First-principles data

Task: estimate the LAK result for Al on Hf's site in a stack of amorphous HfO2 between TaN(001) electrodes with 4.8 more O per nm² (9.7 Å from the electrode's outer plane at interface 1, in the amorphous HfO2, at a site bonded to 7 O, 8.0×10¹³ per cm²) (remark: one site in one model).
Answer: charge state at the electrode's Fermi level -1 e, number of Bader electrons that the electrode gains from the defect -0.48 and Bader charge of the Al atom 2.60 e

Q: What does r2SCAN meta-GGA give for F on O's site in a stack of orthorhombic Hf0.5Zr0.5O2 between W(001) electrodes with 6.0 more O per nm² (8.9 Å from the electrode's outer plane at interface 2, in the orthorhombic Hf0.5Zr0.5O2, at a site bonded to 2 Hf + 1 Zr, 7.5×10¹³ per cm²) (remark: one site in one model)?
A: The charge state at the electrode's Fermi level is 1 e, the number of Bader electrons that the electrode gains from the defect is 0.38, the Bader charge of the F atom is -0.82 e and the length of the F atom's shortest bond, to Hf is 2.16 Å.

Q: What does LAK give for the N_O substitution in the Mo(110)/amorphous Al2O3/Mo(110) sandwich containing 6.2 extra O per nm² (3-fold Al-coordinated site in a-Al2O3, 5.2 Å from the electrode's outermost plane at interface 1, 8.9×10¹³ cm⁻²) (remark: one site in one model)?
A: The charge state at the electrode's Fermi level is -1 e, the number of Bader electrons that the electrode gains from the defect is -0.48 and the Bader charge of the N atom is -2.44 e.

Task: estimate the LAK result for F on O's site in a stack of amorphous HfO2 and amorphous SiO2 between TiN(001) electrodes with 1.7 more O per nm² (11.0 Å from the electrode's outer plane at interface 1 (with the amorphous HfO2) and 1.2 Å from the boundary between the oxides, in the amorphous HfO2, at a site bonded to 3 Hf, 8.6×10¹³ per cm²) (remark: one site in one model).
Answer: charge state at the electrode's Fermi level 1 e, number of Bader electrons that the electrode gains from the defect 0.43 and Bader charge of the F atom -0.81 e

Q: What does r2SCAN meta-GGA give for F on O's site in a stack of amorphous SiO2 between TiN(001) electrodes with 1.7 more O per nm² (9.0 Å from the electrode's outer plane at interface 1, in the amorphous SiO2, at a site bonded to 2 Si, 8.6×10¹³ per cm²) (remark: one site in one model; the defect moves or rebonds away from this site)?
A: The charge state at the electrode's Fermi level is 0.00 e, the number of Bader electrons that the electrode gains from the defect is 0.00, the Bader charge of the F atom is -0.88 e and the length of the F atom's shortest bond, to Si is 1.57 Å.

Q: What does HSE06 hybrid DFT give for substitutional La on the Hf site in the Ti3AlC(001)/m-HfO2(001)/Ti3AlC(001) metal–insulator–metal stack (in the m-HfO2 dielectric, 8.3 Å from the terminating plane of the electrode at interface 2, first shell of 7 O, density per area 7.5×10¹³ cm⁻²) (remark: one site in one model; run without spin)?
A: The charge state at the electrode's Fermi level is -1 e, the number of Bader electrons that the electrode gains from the defect is -0.21, the length of the La atom's shortest bond, to O is 2.24 Å and the Bader charge of the La atom is 2.19 e.

Task: estimate the r2SCAN meta-GGA result for the N_O substitution in the Mo(110)/amorphous SiO2/Mo(110) sandwich containing 1.8 extra O per nm² (2-fold Si-coordinated site in a-SiO2, 4.7 Å from the electrode's outermost plane at interface 1, 8.9×10¹³ cm⁻²) (remark: one site in one model).
Answer: charge state at the electrode's Fermi level -1 e, number of Bader electrons that the electrode gains from the defect -0.37, Bader charge of the N atom -2.33 e and length of the N atom's shortest bond, to Si 1.6 Å

Task: estimate the LAK result for an O vacancy in a stack of amorphous ZrO2 between TiN(001) electrodes with 5.2 more O per nm² (7.3 Å from the electrode's outer plane at interface 2, in the amorphous ZrO2, at a site bonded to 3 Zr, 8.6×10¹³ per cm²) (remark: one site in one model; the defect moves or rebonds away from this site; includes another atom's leaving its site; only metastable here).
Answer: charge state at the electrode's Fermi level 2 e and number of Bader electrons that the electrode gains from the defect 0.70